compound; system; functional; remark; result
low-k organosilicate glass (SiCOH) with a 1:1 CH3:Si ratio (Si22C22O33H66 supercell); reaction Si-CH3 + HBr → Si-Br + CH4 of one molecule with one Si-CH3 bond, one bond selected for low ETS, r = 1.85 Å, θ(Si–C–X) = 111°/111°/113°, nearest neighbors of attacked Si: 2 O and 2 C, of leaving C: 3 H and 1 Si; transition-state theory on r2SCAN+rVV10; "not checked against measurements; the glass is a bond-switching model; may be several orders of magnitude too high; no tunnelling or back reaction"; "common logarithm of the rate constant in s⁻¹ at T = 25 °C, given a molecule neighboring the bond -10.6; log10 per-bond rate (s⁻¹, equilibrated with 1 bar of gas, 25 °C) -12.8"
diffusion of subsurface O toward the Cu(100) surface; subsurface (up to 2.15 Å deep) → surface, most stable site of each, for the weakest-bound O at 5.1 atoms/nm² (3/cell), others still adsorbed; rev-vdW-DF2 + harmonic transition-state theory; not checked against measurements; "rate constant at 200 °C expressed as log₁₀(k/s⁻¹) 8.1; rate constant at 300 °C expressed as log₁₀(k/s⁻¹) 8.9; rate constant at 400 °C expressed as log₁₀(k/s⁻¹) 9.5"
N out-diffusion at Al-terminated RuAl(100); 5.6 at./nm² of adsorbed N (4 per simulation cell), weakest-bound atom migrating from the deeper (2.15–4.3 Å) to the shallower (≤ 2.15 Å) subsurface region, most stable site in each, others as surface spectators; BEEF-vdW + harmonic transition-state theory on rescaled rev-vdW-DF2 geometries and vibrations; not checked against measurements; "rate constant at 200 °C expressed as log₁₀(k/s⁻¹) -5.2; rate constant at 300 °C expressed as log₁₀(k/s⁻¹) -2.0; rate constant at 400 °C expressed as log₁₀(k/s⁻¹) 0.2"
F out-diffusion at Si-terminated PtSi(011); with b < a < c, the weakest-bound member of an adsorbed layer of F at 5.1 atoms/nm² (4 per cell), the others staying on the surface, from the most stable site 2.37–4.73 Å beneath the surface to the most stable site in the first 2.37 Å beneath it; BEEF-vdW + harmonic transition-state theory on rescaled rev-vdW-DF2 geometries and vibrations; not checked against measurements; "rate constant at 200 °C expressed as log₁₀(k/s⁻¹) -1.2; rate constant at 300 °C expressed as log₁₀(k/s⁻¹) 1.2; rate constant at 400 °C expressed as log₁₀(k/s⁻¹) 3.0"
outward diffusion of B at the Al-terminated NiAl(100) surface; 1.5 B atoms/nm², from its most stable site 2.15 to 4.3 Å deep to that up to 2.15 Å deep; RPBE + harmonic transition-state theory on rescaled rev-vdW-DF2 geometries and vibrations; "not checked against measurements; run without spin, though it may be magnetic; a lower route may have been missed"; "rate constant at 200 °C expressed as log₁₀(k/s⁻¹) 10.6; rate constant at 300 °C expressed as log₁₀(k/s⁻¹) 11.0; rate constant at 400 °C expressed as log₁₀(k/s⁻¹) 11.3"
N out-diffusion at Si-terminated IrSi(011); with b < a < c, the weakest-bound member of an adsorbed layer of N at 5.1 atoms/nm² (4 per cell), the others staying on the surface, from the most stable site 2.15–4.3 Å beneath the surface to the most stable site in the first 2.15 Å beneath it; rev-vdW-DF2 + harmonic transition-state theory; "not checked against measurements; the layer reconstructs the surface, and other reconstructions may be lower; a whole plane shifted sideways, so it may depend on the slab's size"; "rate constant at 200 °C expressed as log₁₀(k/s⁻¹) -5.8; rate constant at 300 °C expressed as log₁₀(k/s⁻¹) -2.5; rate constant at 400 °C expressed as log₁₀(k/s⁻¹) -0.2"
nitrogen ingress at the (111) face of molybdenum; initial state: most stable subsurface site down to 2.15 Å, final state: most stable site 2.15–4.3 Å deep, moving atom: the most weakly adsorbed of 5 N per cell (9.7 nm⁻²), others remain adsorbed; rev-vdW-DF2 + harmonic transition-state theory; "not checked against measurements; the layer reconstructs the surface, and other reconstructions may be lower; metastable, as a structure with one of the layer's atoms under the surface lies lower; a whole plane shifted sideways, so it may depend on the slab's size; a lower minimum on the outer side makes the barrier from there higher; the saddle leads to a state with another adatom moved"; "rate constant at 200 °C expressed as log₁₀(k/s⁻¹) -0.3; rate constant at 300 °C expressed as log₁₀(k/s⁻¹) 2.1; rate constant at 400 °C expressed as log₁₀(k/s⁻¹) 3.7"
inward diffusion of O at the Ru(10-10) surface; the most weakly bound atom of an adsorbed layer of 10.1 O atoms/nm² (7 per cell), with the others left on the surface, from its most stable site on the surface to that up to 2.15 Å deep; rev-vdW-DF2 + harmonic transition-state theory; "not checked against measurements; a lower route may have been missed; the saddle leads to a state with another adatom moved"; "rate constant at 200 °C expressed as log₁₀(k/s⁻¹) -17.3; rate constant at 300 °C expressed as log₁₀(k/s⁻¹) -12.1; rate constant at 400 °C expressed as log₁₀(k/s⁻¹) -8.4"
outward N diffusion at the (111) facet of ferromagnetic Ni; 2.1 N nm⁻², initial state: lowest-energy site 2.15–4.3 Å deep, final state: lowest-energy site ≤ 2.15 Å deep; rev-vdW-DF2 + harmonic transition-state theory; this method missed its lab check; "rate constant at 200 °C expressed as log₁₀(k/s⁻¹) -4.5; rate constant at 300 °C expressed as log₁₀(k/s⁻¹) -1.5; rate constant at 400 °C expressed as log₁₀(k/s⁻¹) 0.7"
inward diffusion of P at the Si/Ti-terminated Ti5Si3(0001) surface; 2.1 P atoms/nm², from its most stable site on the surface to that up to 2.15 Å deep; BEEF-vdW + harmonic transition-state theory on rescaled rev-vdW-DF2 geometries and vibrations; not checked against measurements; "rate constant at 200 °C expressed as log₁₀(k/s⁻¹) -12.3; rate constant at 300 °C expressed as log₁₀(k/s⁻¹) -7.9; rate constant at 400 °C expressed as log₁₀(k/s⁻¹) -4.9"
outward diffusion of H at the Si/Ti-terminated TiSi(210) surface; axes b < c < a, 1.0 H atoms/nm², from its most stable site 2.15 to 4.3 Å deep to that up to 2.15 Å deep, no tunneling; rev-vdW-DF2 + harmonic transition-state theory; not checked against measurements; "rate constant at 200 °C expressed as log₁₀(k/s⁻¹) 5.7; rate constant at 300 °C expressed as log₁₀(k/s⁻¹) 7.0; rate constant at 400 °C expressed as log₁₀(k/s⁻¹) 8.0"
InGaZnO4 in the amorphous state; reaction Ga-O + NH3 → Ga-NH2 + H-O of one molecule with one Ga-O bond, single typical site, bond length 1.84 Å, target Ga coordination: 4 O, leaving O coordination: 2 Ga and 1 Zn, angles to the bond at O: 118°, 122°; transition-state theory on r2SCAN+rVV10; "not checked against measurements; a learned potential made the glass; other bonds change too; the search is unsure in glasses with a metal; includes the molecule's move from another atom, where it may react more easily; rough, as the saddle's unstable mode wasn't resolved; the attacked bond doesn't fully break; no tunnelling or back reaction"; "common logarithm of the rate constant in s⁻¹ at T = 400 °C, given a molecule neighboring the bond 0.4; common logarithm of the rate constant in s⁻¹ at T = 900 °C, given a molecule neighboring the bond 6.0"